BiInF4 (space group C2/c, No. 15) was studied in r2SCAN, where its hole effective mass m_h* harmonically averaged over directions equals 1.024 mₑ.